DFT results

cadmium thioaluminate (I-42m) by r2SCAN+rVV10 -> computed bandgap 3.1 eV; vs experiment: CdAl2S4 (tetragonal, I-4): band gap 4.2 eV (approximate)
lithium telluride (Pnma) by r2SCAN+rVV10 -> elastic shear modulus 13 GPa, elastic modulus 34 GPa
Ir2CsB2 (I4/mmm) by r2SCAN+rVV10 -> incompressibility 76 GPa
AlCo8Fe7 (Pm-3m) by r2SCAN -> average volume per atom 11 Å³/atom
otavite (cadmium carbonate) by r2SCAN -> mass density 4.98 g/cm3, decomposition energy (negative if stable) -183 meV per atom, cohesive energy per atom 4.92 eV atom⁻¹; vs experiment: density 5.024 g/cm³ (otavite, X-ray cell)
strontium peroxide (C2/c) by r2SCAN -> elastic shear modulus 33 GPa, elastic modulus 87 GPa
Ta8IrCr7O32 (P1) by r2SCAN+U -> average volume per atom 11 Å³/atom
B4AsP3 (Pmn21) by r2SCAN -> mass density 3.61 g/cm3, decomposition energy (negative if stable) 24 meV per atom, cohesive energy per atom 5.08 eV atom⁻¹
Bi2HgTa5 (P4/mmm) by r2SCAN -> average volume per atom 23 Å³/atom
(100)-oriented SnHgAg2Te2Se2 surface (C2) by r2SCAN+rVV10 (remark: may be polar) -> surface energy γ 0.7 J/m2
Pd5Te (C2/m) by r2SCAN -> elastic shear modulus 25 GPa, elastic modulus 72 GPa
(001)-oriented Ga8Ge surface (Fmmm) by r2SCAN -> surface energy γ 0.5 J/m2
Sn2Hf8Sc2N9 (R-3m) by r2SCAN -> ΔH_f -1.7 eV atom⁻¹
Ba3PtZrSe3S3 (Cc) by r2SCAN -> average volume per atom 28 Å³/atom
SrCu7O12 (Im-3) by r2SCAN -> net magnetic moment μ 0.0 μB per atom
BiSnPt6 (I4/mmm) by r2SCAN -> mass density 16.63 g/cm3, decomposition energy (negative if stable) 28 meV per atom, cohesive energy per atom 5.19 eV atom⁻¹, DOS at the Fermi level 0.79 per eV per atom